DFT results

According to LAK ΔSCF on r²SCAN geometries, a random atom in amorphous InGaZnO4 (defect-free) (remark: not checked against measurements; a learned potential made the glass) has a mean O 1s binding energy of the 7 sites bound to 1 In, 1 Ga and 2 Zn minus that of all O atoms in the defect-free film of 0.02 eV, a ΔEB(Zn 2p) relative to the Zn average in the defect-free film (mean of 16 sites) of -0.09 eV, a Zn 2p chemical shift with respect to the average Zn 2p binding energy in the defect-free film, lowest of 16 sites of -0.55 eV, a Zn 2p chemical shift with respect to the average Zn 2p binding energy in the defect-free film, highest of 16 sites of 0.65 eV, a Zn 2p ΔBE spread (1σ over 16 sites) of 0.34 eV and a Zn 2p BE shift vs. the defect-free film's Zn mean (average of the 10 sites with 4 O as bonded neighbors) of -0.10 eV.
According to HSE06 ΔSCF on r²SCAN+rVV10 geometries, an O atom (in Cl4MoO; bonded to Mo, and to Si of the surface) of reacted MoOCl4 (inserted into a surface Si-O bond) on dried amorphous SiO2, with strained, exposed Si and 1.4 free OH per nm² (coverage 0.69 per nm²) (remark: not checked against measurements; one small patch, and a learned potential made the glass; the surface is metastable, as it has a lower form; other products may be lower) has an O 1s core-level shift (CLS) from the line of O bound to Mo in gas-phase MoOCl4 of -1.58 eV.
At the r²SCAN ΔSCF on HSE06 geometries level, an O atom (bonded to 2 Si at 1.61 to 1.64 Å with an angle of 152°; 2.0 Å from the defect's centre; 5.5 Å into the amorphous SiO2 from the interface) at a Si dangling bond (backed by three O) with added F (charge 0; 5.6 Å into the amorphous SiO2 from the interface) in a stack of N-incorporated SiO2 on Si(001) (remark: atoms' shifts narrowly missed their lab check; one small model of the interface) shows an O 1s core-level shift relative to the same atom in the defect-free structure of 0.35 eV.
At the PBEsol ΔSCF on HSE06 geometries level, an O atom (bonded to 3 Al at 1.76 to 1.98 Å; 2.6 Å from the defect's centre; 2.0 Å into the amorphous Al2O3 from the interface) at interstitial H (charge +1; 1.5 Å into the amorphous Al2O3 from the interface) in a stack of orthorhombic Hf0.5Zr0.5O2(100) on amorphous Al2O3 (remark: atoms' shifts narrowly missed their lab check; one small model of the interface; the alloy is an ordered stand-in) shows an O 1s core-level shift relative to the same atom in the defect-free structure of 0.23 eV, an O 1s ΔBE, initial-state part (with defect minus without, same atom) of 0.21 eV and a contribution of final-state screening to the oxygen 1s XPS shift compared with the same atom without the defect of 0.02 eV.
According to r²SCAN ΔSCF on HSE06 geometries, an O atom (bonded to 1 Si at 1.58 Å and 1 Ga at 1.81 Å with an angle of 133°; 2.9 Å from the defect's centre; 3.2 Å into the amorphous SiO2 from the interface at the N face (000-1) of GaN) at interstitial H (charge -1; 4.0 Å into the amorphous SiO2 from the interface at the N face (000-1) of GaN) in a stack of slab of GaN with SiO2-covered polar faces (remark: atoms' shifts narrowly missed their lab check; one small model of the interface; atoms move off their sites; not converged with the cell's size) has an O 1s binding energy shift relative to the average inside the defect-free amorphous SiO2 of -2.16 eV.
According to r²SCAN ΔSCF, an O atom (neighbours Ga at 1.85 Å (which has 4 O), Ga at 1.92 Å (5 O), Ga at 1.98 Å (5 O)) in amorphous indium-gallium oxide (1:5 In:Ga) (pristine structure from quench run 1) (remark: not checked against measurements; a learned potential made the glass) has a ΔBE(O 1s) relative to the O mean in the defect-free film of -0.24 eV.
At the r²SCAN ΔSCF level, an O atom (neighbours Ga at 1.82 Å (which has 4 O), Ga at 1.85 Å (5 O), Zn at 2.10 Å (5 O); 3.34 Å from the defect) at an O vacancy holding one H (charge +1; as H on metal; the missing O was bonded to 2 In and 2 Zn; nearest metals In at 2.1 Å, In at 2.3 Å, Zn at 2.5 Å, Zn at 3.1 Å and In at 3.7 Å) in a-In–Ga–Zn–O with cation ratio In:Ga:Zn = 2:1:2 (remark: not checked against measurements; a learned potential made the glass; without the cell's charged background, about 0.2 eV higher per unit of positive charge) shows a ΔBE(O 1s) relative to the O mean in the defect-free film of -0.17 eV.
At the r²SCAN ΔSCF on HSE06 geometries level, an O atom (bonded to 3 Al at 1.73 to 1.96 Å; 5.4 Å into the amorphous Al2O3 from the interface) in a stack of a-Al2O3-coated a-InGaZn4O7 (remark: atoms' shifts narrowly missed their lab check; one small model of the interface; includes this model's interface dipole) shows an O 1s CLS vs. mean BE inside a-InGaZn4O7 of 0.64 eV.
According to HSE06 ΔSCF on r²SCAN geometries, a pair made of a substitutional boron impurity at the silicon site and oxygen on the nitrogen site (B(Si)–O(N)) in sinoite (Si2N2O) (charge 0, atom: O with 2 Si at 1.64 to 1.65 Å, part of the defect) (remark: such values missed their lab check) has a ΔEB(O 1s) relative to the perfect crystal of 0.39 eV.
According to HSE06 ΔSCF on r²SCAN geometries, an O atom (neighbours In at 2.14 Å (which has 5 O), In at 2.18 Å (5 O), In at 2.28 Å (6 O), In at 2.33 Å (6 O); 2.43 Å from the defect) at interstitial H (charge -1; as H on metal; nearest metals In at 1.9 Å, In at 1.9 Å, In at 2.1 Å, In at 3.0 Å and In at 3.2 Å) in amorphous In-Zn oxide (In:Zn = 5:1) (remark: not checked against measurements; a learned potential made the glass; usually not the lowest form at this charge; without the cell's charged background, about 0.2 eV higher per unit of positive charge) has a ΔBE(O 1s) relative to the O mean in the defect-free film of 0.16 eV.
According to PBEsol ΔSCF on HSE06 geometries, an O atom (bonded to 2 Si at 1.63 to 1.65 Å with an angle of 120°; 5.2 Å from the defect's centre; 1.9 Å into the Si from the interface) at interstitial H (charge 0; spin moment 1 μB; 0.4 Å into the Si from the interface) in a stack of (001)Si/Si4O5N2 structure (remark: atoms' shifts narrowly missed their lab check; one small model of the interface; the mean of any spin-split line; includes this model's interface dipole) has an O 1s binding energy shift relative to the average inside the defect-free amorphous Si4O5N2 of -1.37 eV.
According to HSE06 ΔSCF on r²SCAN geometries, a pair made of a substitutional nitrogen impurity at the oxygen site and a substitutional tin impurity at the zinc site (N(O)–Sn(Zn)) in ZnO (charge +1, atom: O with 1 Sn at 2.00 Å and 3 Zn at 2.03 to 2.08 Å, 2.0 Å from the defect) (remark: such values missed their lab check) has a ΔEB(O 1s) relative to the perfect crystal of 1.28 eV.
At the r²SCAN ΔSCF level, an O atom (neighbours Zn at 2.05 Å (which has 4 O), In at 2.15 Å (6 O), In at 2.17 Å (6 O), In at 2.20 Å (3 O); 3.39 Å from the defect) at an O vacancy (charge 0; the missing O was bonded to 1 In and 2 Ga; nearest metals In at 1.5 Å, Ga at 1.7 Å, Ga at 2.8 Å, Zn at 3.2 Å and Zn at 3.3 Å) in amorphous In-Ga-Zn oxide (In:Ga:Zn = 2:1:1) (remark: not checked against measurements; a learned potential made the glass) shows a ΔBE(O 1s) relative to the O mean in the defect-free film of -0.19 eV.
According to HSE06 ΔSCF on r²SCAN geometries, an O atom (neighbours Ga at 1.85 Å (which has 4 O), Zn at 1.95 Å (4 O), In at 2.09 Å (4 O); 3.35 Å from the defect) at an O vacancy (charge 0; the missing O was bonded to 1 In, 2 Ga and 1 Zn; nearest metals Ga at 1.6 Å, In at 1.6 Å, Zn at 1.9 Å, Ga at 3.2 Å and Ga at 3.2 Å) in a-In–Ga–Zn–O with cation ratio In:Ga:Zn = 1:2:1 (remark: not checked against measurements; a learned potential made the glass; includes a lasting rearrangement of the glass) has a ΔBE(O 1s) relative to the O mean in the defect-free film of -0.64 eV.
At the HSE06 ΔSCF level, an O atom (bonded to 1 Si at 1.67 Å, 1 Hf at 2.14 Å and 1 Zr at 2.19 Å; 2.1 Å from the defect's centre; 0.5 Å into the orthorhombic Hf0.5Zr0.5O2 from the interface) at an O vacancy (charge +2; 0.3 Å into the orthorhombic Hf0.5Zr0.5O2 from the interface) in a stack of orthorhombic Hf0.5Zr0.5O2(100) on amorphous SiO2 (remark: atoms' shifts narrowly missed their lab check; one small model of the interface; the alloy is an ordered stand-in; includes a wider rearrangement of the stack; atoms move off their sites; the defect has rebonded away from its first site) shows an O 1s core-level shift relative to the same atom in the defect-free structure of 1.84 eV.
At the r²SCAN ΔSCF on HSE06 geometries level, an O atom (bonded to 3 Al at 1.70 to 2.01 Å; 2.6 Å from the defect's centre; 2.9 Å into the amorphous Al2O3 from the interface at the N face (000-1) of Al0.25Ga0.75N) at an O vacancy (charge 0; 1.1 Å into the amorphous Al2O3 from the interface at the N face (000-1) of Al0.25Ga0.75N) in a stack of Al2O3-covered Al0.25Ga0.75N(0001) (remark: atoms' shifts narrowly missed their lab check; one small model of the interface; the glass has partly ordered; atoms move off their sites) shows an O 1s core-level shift relative to the same atom in the defect-free structure of -0.34 eV.
At the PBEsol ΔSCF on HSE06 geometries level, an O atom (bonded to 2 Si at 1.64 Å with an angle of 143°; 5.1 Å into the amorphous SiO2 from the interface) in a stack of layer of (001)-oriented m-ZrO2 with an amorphous SiO2 underlayer (remark: atoms' shifts narrowly missed their lab check; one small model of the interface; includes this model's interface dipole) shows an EB(O 1s) − mean EB(O 1s, monoclinic ZrO2 interior) of 2.15 eV, an initial-state part of the O 1s shift (relative to the mean line inside the monoclinic ZrO2) of 0.35 eV and a final-state (screening) part of the O 1s shift (relative to the mean line inside the monoclinic ZrO2) of 1.80 eV.
At the PBEsol ΔSCF on HSE06 geometries level, an O atom (bonded to 2 Si at 1.62 Å with an angle of 166°; 2.3 Å from the defect's centre; 1.8 Å into the amorphous SiO2 from the interface at the C face (000-1) of 4H-SiC) at interstitial H (charge 0; spin moment 1 μB; 0.3 Å into the amorphous SiO2 from the interface at the C face (000-1) of 4H-SiC) in a stack of SiO2 on the (0001) and (000-1) surfaces of 4H-SiC (remark: atoms' shifts narrowly missed their lab check; one small model of the interface; the mean of any spin-split line) shows an O 1s binding energy shift relative to the average inside the defect-free amorphous SiO2 of -0.35 eV.
At the r²SCAN ΔSCF level, a hydroxyl's O at interstitial H (charge -1; with two electrons trapped on metals) in a-In–Ga–Zn–O with cation ratio In:Ga:Zn = 2:2:1 (remark: a learned potential made the glass; without the cell's charged background, about 0.2 eV higher per unit of positive charge; some sites may ionize in a larger cell; some sites aren't minima in HSE06; some sites include a lasting rearrangement of the glass; most sites are probably less stable than at charge +1) shows a ΔEB(O 1s) relative to the O average in the defect-free film (mean of 32 sites) of 0.99 eV, an O 1s chemical shift with respect to the average O 1s binding energy in the defect-free film, lowest of 32 sites of 0.08 eV, an O 1s chemical shift with respect to the average O 1s binding energy in the defect-free film, highest of 32 sites of 2.15 eV, an O 1s BE shift vs. the defect-free film's O mean (average of the 4 sites with 2 In as bonded neighbors) of 0.46 eV, a mean O 1s binding-energy shift of the 4 sites coordinated by 2 In and 1 Ga, referenced to the mean for O in the defect-free film of 1.30 eV and a mean O 1s binding-energy shift of the 5 sites coordinated by 2 In and 1 Zn, referenced to the mean for O in the defect-free film of 1.01 eV.
According to LAK ΔSCF on r²SCAN geometries, an O atom (of a hydroxyl; neighbours Zn at 2.09 Å (which has 4 O), In at 2.20 Å (5 O), In at 2.33 Å (6 O); H at 0.984 Å; 0.98 Å from the defect) at interstitial H (charge -1; as a hydroxyl; nearest metals Zn at 2.3 Å, Zn at 2.5 Å, In at 2.8 Å, In at 2.8 Å and Zn at 2.9 Å) in a-In–Ga–Zn–O with cation ratio In:Ga:Zn = 3:1:2 (remark: a learned potential made the glass; it may ionize in a larger cell; metals trap two of the electrons, and in HSE06 such forms are almost never as stable as charge +1; without the cell's charged background, about 0.2 eV higher per unit of positive charge) has a ΔBE(O 1s) relative to the O mean in the defect-free film of 2.12 eV.
According to r²SCAN ΔSCF, a substitutional platinum impurity at the hafnium site (Pt(Hf)) in HfZrO4 in Pc (polar orthorhombic phase, Hf and Zr in alternate (001) planes, charge 0, atom: O with 1 Pt at 2.00 Å and 2 Zr at 2.04 to 2.21 Å, 2.0 Å from the defect) (remark: such values missed their lab check) has an O 1s core-level shift relative to the same site in the perfect crystal of 0.46 eV, an O 1s XPS chemical shift vs. the mean of all oxygen sites in the defect-free crystal of 0.24 eV, an initial-state O 1s binding-energy shift with respect to the corresponding site in the pristine crystal of 0.81 eV and a final-state relaxation contribution to the O 1s BE shift from the perfect-lattice value at the same site of -0.35 eV.
According to HSE06 ΔSCF on r²SCAN+rVV10 geometries, an O atom (bonded to C) of intact adsorbed RuCpEt(CO)2 on amorphous Al2O3 with 7.2 OH groups/nm² (adsorption density 0.90 nm⁻²) (remark: not checked against measurements; one small patch, and a learned potential made the glass; the surface is metastable, as it has a lower form) has a core-level O 1s binding-energy shift (relative to O bonded to C in gaseous RuCpEt(CO)2) of 0.00 eV.
At the PBEsol ΔSCF on r²SCAN geometries level, an O atom (bonded to 2 Al at 1.75 to 1.83 Å and 1 Mo at 2.17 Å; bonded to the added Mo; 3.7 Å into the amorphous Al2O3 from the electrode's outer plane) at Mo on Al's site (1.9 Å into the amorphous Al2O3 from the electrode's outer plane) in a stack of amorphous Al2O3 sandwiched between Mo(110) electrodes with 6.2 additional O atoms/nm² (remark: atoms' shifts narrowly missed their lab check; one small model of the interface; the stack has a lower, rebuilt form; includes a wider rearrangement of the stack) shows an O 1s core-level shift relative to the same atom in the defect-free structure of -1.04 eV, an O 1s ΔBE, initial-state part (with defect minus without, same atom) of -0.32 eV and a contribution of final-state screening to the oxygen 1s XPS shift compared with the same atom without the defect of -0.72 eV.
According to r²SCAN ΔSCF, an O atom (neighbours Zn at 1.93 Å (which has 4 O), Zn at 2.00 Å (4 O), In at 2.10 Å (5 O), Zn at 2.16 Å (5 O); 2.53 Å from the defect) at an O vacancy (charge +2; the missing O was bonded to 3 In and 2 Zn; nearest metals In at 2.5 Å, In at 2.5 Å, Zn at 2.5 Å, In at 2.6 Å and Zn at 2.7 Å) in amorphous In-Zn oxide (In:Zn = 1:5) (remark: not checked against measurements; a learned potential made the glass; without the cell's charged background, about 0.2 eV higher per unit of positive charge) has a ΔBE(O 1s) relative to the O mean in the defect-free film of 0.25 eV.
According to HSE06 ΔSCF on r²SCAN geometries, an O atom (of a hydroxyl; neighbours Zn at 2.06 Å (which has 4 O), In at 2.28 Å (6 O), In at 2.29 Å (6 O); H at 0.972 Å; 0.97 Å from the defect) at interstitial H (charge +1; as a hydroxyl; nearest metals Zn at 2.5 Å, In at 2.6 Å, In at 2.6 Å, Zn at 2.6 Å and Zn at 2.9 Å) in amorphous indium-zinc oxide (1:1 In:Zn) (remark: a learned potential made the glass; includes a lasting rearrangement of the glass; without the cell's charged background, about 0.2 eV higher per unit of positive charge) has a ΔBE(O 1s) relative to the O mean in the defect-free film of 1.72 eV.
According to r²SCAN ΔSCF on r²SCAN+rVV10 geometries, an O atom (in C2HF3O2; bonded to C, and to Si of the surface) of reacted CF3COOH (inserted into a surface Si-Si bond) on Si(100)-(2×1), with one H on each dimer atom (coverage 0.85 per nm²) (remark: not checked against measurements; other products may be lower) has an O 1s core-level shift (CLS) from the line of O bound to C in gas-phase CF3COOH of -2.69 eV, an O 1s binding-energy shift excluding final-state relaxation, relative to O bound to C in gaseous CF3COOH of -0.09 eV and a final-state relaxation contribution to the O 1s chemical shift from oxygen bonded to carbon in the free CF3COOH molecule of -2.60 eV.
At the r²SCAN ΔSCF on r²SCAN+rVV10 geometries level, an O atom (bonded to C, and to Ru of the surface; one of 2 alike) of intact adsorbed RuCpEt(CO)2 on Ru(0001)-(2×2) with 0.25 ML of O in hcp sites (adsorption density 0.99 nm⁻²) (remark: not checked against measurements; at best metastable, as a reacted form is lower) shows a core-level O 1s binding-energy shift (relative to O bonded to C in gaseous RuCpEt(CO)2, after adding the adsorbate-free surface's work function) of -2.46 eV, an initial-state part of the O 1s shift (relative to O bonded to C in gaseous RuCpEt(CO)2, after adding the adsorbate-free surface's work function) of 0.53 eV and a final-state (screening) part of the O 1s shift (relative to O bonded to C in gaseous RuCpEt(CO)2, after adding the adsorbate-free surface's work function) of -2.99 eV.
At the r²SCAN ΔSCF level, an O atom (bonded to 4 Hf at 2.09 to 2.24 Å; 4.1 Å into the monoclinic HfO2(001) from the electrode's outer plane) in a stack of TiN(111)/monoclinic HfO2(001)/TiN(111) capacitor (remark: atoms' shifts narrowly missed their lab check; one small model of the interface; the shift's zero is unsure by a few tenths of an eV) shows a ΔBE(O 1s) vs. the mean in monoclinic HfO2(001) at 3–5.5 Å from the metal of 0.34 eV.
According to LAK ΔSCF on r²SCAN geometries, an O atom (bonded to 2 Ti at 1.92 to 2.09 Å and 1 Zr at 2.03 Å; 2.5 Å from the defect's centre; 1.8 Å into the amorphous ZrO2 from the electrode's outer plane) at interstitial O (1.7 Å into the amorphous ZrO2 from the electrode's outer plane) in a stack of amorphous ZrO2 between TiN(001) electrodes with 5.2 more O per nm² (remark: atoms' shifts narrowly missed their lab check; one small model of the interface; includes a wider rearrangement of the stack; atoms move off their sites) has an O 1s core-level shift relative to the same atom in the defect-free structure of -0.56 eV.
According to LAK ΔSCF on r²SCAN geometries, an O atom (neighbours Zn at 1.92 Å (which has 4 O), Zn at 1.94 Å (3 O), Zn at 2.05 Å (4 O), In at 2.14 Å (6 O); 2.52 Å from the defect) at an O vacancy (charge 0; the missing O was bonded to 2 In and 2 Zn; nearest metals Zn at 1.7 Å, In at 1.8 Å, In at 2.1 Å, Zn at 2.9 Å and Zn at 3.5 Å) in amorphous indium-zinc oxide (1:2 In:Zn) (remark: not checked against measurements; a learned potential made the glass; it may ionize in a larger cell) has a ΔBE(O 1s) relative to the O mean in the defect-free film of 0.06 eV.
At the HSE06 ΔSCF on r²SCAN+rVV10 geometries level, a surface O atom (bonded to 5 La; 2.0 Å below the adsorbate-free surface's top heavy atom) beside the adsorbed product of the step HfCl4 → HfCl3* + Cl* on clean hexagonal La2O3(0001) (adsorption density 0.83 nm⁻²) (remark: its lab check passed, but had no case like this; the substrate's O line converged slowly; the product may have lower forms; a little less sure, as it converged slowly) shows a binding energy offset of the oxygen 1s photoemission peak from the substrate's own peak of -0.18 eV.
At the LAK ΔSCF on r²SCAN geometries level, an O atom (neighbours Zn at 1.92 Å (which has 4 O), Zn at 1.94 Å (4 O), Ga at 1.95 Å (5 O), Zn at 2.05 Å (5 O); 2.42 Å from the defect) at interstitial H (charge -1; as H on metal; nearest metals Ga at 1.6 Å, Ga at 2.0 Å, Zn at 2.6 Å, Zn at 3.1 Å and In at 3.3 Å) in a-In–Ga–Zn–O with cation ratio In:Ga:Zn = 2:1:3 (remark: not checked against measurements; a learned potential made the glass; usually not the lowest form at this charge; without the cell's charged background, about 0.2 eV higher per unit of positive charge) shows a ΔBE(O 1s) relative to the O mean in the defect-free film of -0.25 eV.